DFT results

## C14 Laves phase Mg₂Ba(101̄0) surface, slab thickness = 17.0 Å
r2SCAN results
electronic density of states near the Fermi level (within about 0.2 eV): 0.855 states/eV per atom

## NaCuC2 (space group P4/mmm), (110) surface, 13.1 Å film
r2SCAN results
conduction band minimum below the vacuum level: 4.0 eV

## AlZn(110) surface (space group P4/mmm), slab thickness = 6.0 Å
PBEsol results
work function φ: 4.5 eV

## Bi₂NiF₈ (space group C2/m), two-dimensional crystal, 2-layer
HISS results
remark: not the ground state
total magnetic moment per atom: 0.2 Bohr magnetons per atom

## In₅Rh₄Ir(110) surface (space group P4/mmm), slab thickness = 8.8 Å
r2SCAN results
electronic density of states near the Fermi level (within about 0.2 eV): 0.509 states/eV per atom

## ordered Cd₀.₇₅Zn₀.₂₅S₀.₇₅Te₀.₂₅(112̄0) surface (space group P3m1), slab thickness = 8.3 Å
HSE06 results
calculated direct gap E_g,dir: 2.385 eV

## Pt₂IrNb₃(110) surface (space group P4/mmm), slab thickness = 4.0 Å
HSE06 results
remark: doubtful: it includes the strain energy of another functional's geometry
γ_surf: 2.7 J/m2

## LaVNiP2 (space group I-4m2), neutral La vacancy, 25-atom cell, from the pure elements
r2SCAN results
remark: doubtful: it includes the strain energy of another functional's geometry
defect formation enthalpy ΔH_f: 3.4 eV

## ordered MgZnSi₀.₅Ge₀.₅O₄ (space group Cm)
HSE03 results
remark: doubtful: it includes the strain energy of another functional's geometry
mixing enthalpy with respect to Cm MgZnSiO₄ and Cm MgZnGeO₄: 1.392 meV/atom

## Nb2BAs (space group P63/mmc), (11-20) surface, 5.0 Å film
PBEsol results
electronic density of states near the Fermi level (within about 0.2 eV): 0.469 states/eV per atom

## NiAu3As8 (space group R-3)
MACE-MPA-0 (machine-learned potential) results
formation energy per atom: -0.1 eV/atom

## WSnF5 (space group C2/c)
PET-MAD-S 1.6 (machine-learned potential) results
lowest q = 0 optical phonon frequency ν_opt (minus sign if imaginary): -76.62 1/cm